## IrTe5 in C2/m, #12
PET-OMat-S (machine-learned potential) results
E_f: -0.12 eV atom⁻¹

## RbLiZnO2 in C2/m, #12
r2SCAN+D4 results
E_f: -1.71 eV atom⁻¹

## Fe4Co3 in R-3m, #166
HSE06 hybrid DFT results
remark: doubtful: it includes the strain energy of another functional's geometry
E_f: -0.34 eV atom⁻¹

## Ag3InAl2Se6 in I-4, #82
r2SCAN meta-GGA results
E_f: -0.67 eV atom⁻¹

## YNi2Al2 in I4/mmm
HSE06 hybrid DFT results
remark: doubtful: it includes the strain energy of another functional's geometry
E_f: -0.62 eV atom⁻¹

## Sr2WO5 in C2, #5
mBEEF results
E_f: -2.92 eV atom⁻¹

## VMoNi14 in Imm2
DFT (PBEsol) results
E_f: -0.06 eV atom⁻¹

## TaPt2Pd in Pmmn
DFT (PBEsol) results
E_f: -0.71 eV atom⁻¹

## HfTi3Se8 in P-3m1
HSE06+D3(BJ) results
remark: doubtful: it includes the strain energy of another functional's geometry
E_f: -1.32 eV atom⁻¹

## Y6AlTe2 in P-62m
HSE06 hybrid DFT results
remark: doubtful: it includes the strain energy of another functional's geometry
E_f: -0.81 eV atom⁻¹

## In2Sb3GaTe9 in Cm, #8
rev-vdW-DF2 results
E_f: -0.17 eV atom⁻¹

## MgHgZn6S4Se4 in Fmm2, #42
DFT-LDA results
remark: doubtful: it includes the strain energy of another functional's geometry
E_f: -0.77 eV atom⁻¹

## LaPtAuGa2 in P4/nmm, #129
r2SCAN meta-GGA results
E_f: -0.94 eV atom⁻¹

## Hf2VS3Se3 in Cm, #8
DFT-LDA results
remark: doubtful: it includes the strain energy of another functional's geometry
E_f: -1.28 eV atom⁻¹

## Mg2LaZn2 in I4/mmm, #139
r2SCAN+SOC results
E_f: -0.26 eV atom⁻¹

## Ta3NbIr2Al6 in P3m1, #156
r2SCAN meta-GGA results
E_f: -0.68 eV atom⁻¹